DFT results

- Fe2Ni2PdPt3 (Pmm2, No. 25): SCAN net magnetization 1.26 Bohr magnetons per atom
- FeMnNiPt (P4mm, No. 99), biaxial ε_∥ = -1.6%, (110) plane: revTPSS net magnetization 1.88 Bohr magnetons per atom
- As2NiV (Pmn2_1, No. 31), uniaxial ε_[100] = +1.6%, ε_⊥ = 0: PBE net magnetization 0.25 Bohr magnetons per atom
- Co2Ni2Pd (R-3m): PBEsol net magnetization 1.03 Bohr magnetons per atom
- Co3Ag (P-6m2), on the lattice of Co3Pd: LDA net magnetization 1.13 Bohr magnetons per atom
- FeNi3Si2 (P-3m1, No. 164), at 6 gigapascals: PBE net magnetization 0.15 Bohr magnetons per atom
- Fe5Si3 (P6_3/mcm, No. 193), biaxial ε_∥ = -3.6%, (0001) plane: LDA net magnetization 0.83 Bohr magnetons per atom [experiment: unstrained Fe5Si3 (D8_8 (Mn5Si3 type), P63/mcm): saturation moment per atom 0.606 μB (0 K)]
- MgMn3O7 (R-3, No. 148): PBE+U net magnetization 0.82 Bohr magnetons per atom
- Rb2K2V5O12 (P-3m1): PBE+U net magnetization 0.24 Bohr magnetons per atom
- beta-copper pyrophosphate, (100) biaxial strain, ε_∥ = +1%, ε_⊥ = 0: PBEsol (remark: not the ground state) net magnetization 0.16 Bohr magnetons per atom
- CuZn3O4 (C2/m), -0.5% biaxial strain in the (001) plane: PBE net magnetization 0.12 Bohr magnetons per atom
- CuNi (Pm-3m, No. 221): PBE net magnetization 0.10 Bohr magnetons per atom